β-Si3N4 [P63/m], P on Si's site next to a vacancy of N, on the N site with 3 Si neighbours at a mean 1.74 Å, net spin 0 μB at charge -2 and 1 μB at charge -3 / HSE06 hybrid DFT (remark: it has rearranged away from the named sites) / configuration coordinate displacement ΔQ for the -2/-3 transition: 3.95 amu^½ Å / maximum atomic displacement between charge states -2 and -3: 0.50 Å